Simulation summary

TiCaO3 in Imma, orthorhombic, phosphorus-on-oxygen substitution (P_O) (4-fold site), 1/24 substitution | r2SCAN+D3(BJ)-ATM | calculated widest gap near the Fermi level 0.853 eV | calculated gap between filled and empty levels 0.853 eV [experimental value: undoped TiCaO3 (Pnma): band gap = 3.62 eV]